Calculated properties

Formula, Symmetry, System, expt., Theory, Remark, Result
Mo3CrN4, No. 164, -, -, MACE-MPA-0 (machine-learned potential), without LO-TO splitting, ω_max(Γ) 625 cm⁻¹
Bi2OSe2, -, two-dimensional (2D) nanosheet, -, PBE+D3(BJ), -, E_vac − E_CBM 4.3 eV
Hg2Zn5S6Te, No. 160, -, -, PBE+D3, -, V/N 23 Å³/atom
Ge2N2O, No. 36, [001] axis strained uniaxially by -1%, -, LDA+SOC, -, direction-averaged hole mass m_h (harmonic mean) 1.724 mₑ
ordered Hf0.4Ti0.6N, No. 166, "biaxial ε_∥ = -1%, (0001) plane", -, r²SCAN, -, calculated band-gap energy 0.0 eV
Ge2PBr, -, "two-dimensional (2D) nanosheet, strained -2% along both in-plane axes", -, GGA-PBEsol, -, E_vac − E_VBM 5.1 eV
wurtzite AlN, -, -, "band gap = 6.2 eV (2H, 300 K)", WC, -, calculated band-gap energy 4.1 eV
Ga3AlN4, Cm, "+3% uniaxial strain along [001], other dimensions held", -, GGA-PBEsol, -, mean nearest-neighbor separation 1.939 Å; shortest Ga–neighbor distance in the first coordination shell 1.954 Å; maximum first-shell bond length around gallium 1.986 Å
CdSnO2, No. 99, -, -, rVV10, -, formation energy -1.1 eV per atom
In2Te5, I4/m, "+2.25% uniaxial strain along [001], other dimensions held", -, GGA-PBEsol, -, lowest zone-center optical phonon frequency (negative if imaginary) 39.38 cm⁻¹
PdSb, No. 216, -, -, SCAN, doubtful: it includes the strain energy of another functional's geometry, total-energy difference E − E_P63/mmc 355.4 meV atom⁻¹
ordered RuGe0.25Si0.75, No. 146, -, -, HSEsol, "doubtful: the step to a band edge, which was taken from another method's bands, may not hold here", calculated E_g^dir 0.693 eV